- 4H-silicon carbide in P6₃mc, hexagonal, Mn replacing C, 4H polytype, quasi-cubic (k) C site, charge +1, 2 unpaired electrons, Mn relaxed off the site, like an interstitial beside a vacancy: DFT (PBEsol) (remark: from a small supercell, whose images affect the defect strongly) length of each of the 3 shortest Mn–Si contacts, counting neighbors of Mn and of its unrelaxed position 2.14 Å, spring constant for stretching between manganese and each of the 3 closest silicon atoms adjacent to it or to its initial position 13.9 eV/Å², shortest Mn–C distance among the neighbors of Mn and of its initial site 2.22 Å, radial force constant for the shortest Mn–C contact (counting C atoms neighbouring Mn or its unrelaxed site) 4.0 eV/Å², d(Mn–C) for the 2nd–3rd closest C neighboring Mn or its starting site 2.26 Å, Mn–C bond-stretching force constant k (2nd–3rd closest C among the neighbours of Mn and of its original site) 2.8 eV/Å²